{"compound": "InAlSb2", "space_group": "P-4m2", "system": "-1% uniaxial strain along [100]", "method": "PBE+D3(BJ)", "remark": "without LO-TO splitting", "ω_max(Γ) [cm⁻¹]": 315}
{"compound": "monoclinic Sn3Si3N8", "space_group": "C2, monoclinic", "method": "SevenNet-0 (machine-learned potential)", "remark": "without LO-TO splitting", "ω_max(Γ) [cm⁻¹]": 873}